DFT results

MgTiO3 (C2/m), +2% biaxial strain in the (001) plane by DFT-PBE → theoretical smallest direct gap 2.835 eV [experiment: unstrained MgTiO3 (R-3): band gap 3.7 eV (298 K)]
trigonal Li2BaS2 (P-3m1) by DFT-PBE → volume 23.1 Å³ per atom